Calculated properties

[r²SCAN] Σ7 (321) symmetric tilt boundary about [-111] in CsCl-type NiAl with aluminum in place of nickel, solute coverage 1.09 atoms/nm² (remark: not checked against measurements): segregation energy from the same sort of site in bulk NiAl (negative if bound) at the most stable site = -0.89 eV